Task: estimate the r²SCAN result for monoclinic Ca2CuTaO6 (space group P21/c, no. 14).
Answer: compression modulus 170 GPa